the uncharged aqueous species [Sr(C2H6O7P2)(H2O)5] (square antiprismatic, singlet, ligand bound by 1 alcohol OH and 2 phosphoryl O, protonated at coordinated alcohol O and phosphoryl O ×2; ligand, in any protonation state: 1-hydroxyethane-1,1-diphosphonate) was studied in ωB97M-V/SMD//B3LYP-D4 with no outer waters, where its Wiberg bond order from Sr to the ligand's phosphoryl O equals 0.06, its Wiberg bond order from Sr to the ligand's alcohol OH equals 0.04 and its Wiberg index of the strontium–water bond equals 0.05.